Computed values

We ran SevenNet-l3i5 (machine-learned potential) on monoclinic ordered Hf<sub>0.5</sub>Ti<sub>0.5</sub>Ge (space group P2<sub>1</sub>/m, monoclinic) and found that its E<sub>f</sub> is -0.63 eV per atom.

When CaCu5-type Cu<sub>5</sub>Y is calculated with PBEsol, the E<sub>f</sub> is -0.19 eV per atom.

We ran SevenNet-l3i5 (machine-learned potential) on tetragonal AlNaSi (space group P4/nmm, tetragonal) and found that its E<sub>f</sub> is -0.12 eV per atom.

We ran SevenNet-l3i5 (machine-learned potential) on Rh3Co3Al2 (space group P-6m2) and found that its E<sub>f</sub> is -0.32 eV per atom.

When Pb3GeS4 (space group P4/mmm) is calculated with r2SCAN, the E<sub>f</sub> is -0.49 eV per atom.

When hexagonal WSi<sub>2</sub> (space group P6<sub>4</sub>22, hexagonal) is calculated with SevenNet-0 (machine-learned potential), the E<sub>f</sub> is -0.38 eV per atom. In experiments on WSi2 (MoSi2-type, C11b, I4/mmm), the formation enthalpy is -92 kJ/mol (298 K).

When tetragonal Cd<sub>4</sub>GeS<sub>3</sub>Te<sub>2</sub> (space group I4mm, tetragonal) is calculated with MACE-MPA-0 (machine-learned potential), the E<sub>f</sub> is -0.36 eV per atom.

We ran PBEsol on hexagonal ordered Cd<sub>0.5</sub>Zn<sub>0.5</sub>S (space group P-6m2, hexagonal) (P-6m2 before relaxation) and found that its E<sub>f</sub> is -0.52 eV per atom.